Computed values

Within PBEsol + Landauer transport, the Ta-decorated Σ3(112)/[1-10] STGB in fcc-Ir (solute in place of Ir, solute density per area 1.38 nm⁻²) (remark: the same calculation in r2SCAN missed its lab check on pure metals' clean boundaries; the solute hardly binds there; the solute's site lies off the boundary plane; may not be converged) is found to have a RA_doped − RA_clean of 0.069 fΩ m², an ASR (area-specific resistance) of 0.631 fΩ m², an average reflection probability R of 56.0 % and a G/A (Landauer) of 0.8862 ×10¹⁵ S/m².

Within PBEsol+SOC + Landauer transport, Cl at the symmetric Σ5 (310)[001] tilt GB in W (bcc) (solute in place of W, solute density per area 3.15 nm⁻²) (remark: the same calculation in r2SCAN missed its lab check on pure metals' clean boundaries; the solute changed the boundary's structure; may not be converged) is found to have a RA_doped − RA_clean of 0.52 fΩ m², an ASR (area-specific resistance) of 1.76 fΩ m², an average reflection probability R of 58.7 % and a G/A (Landauer) of 0.3330 ×10¹⁵ S/m².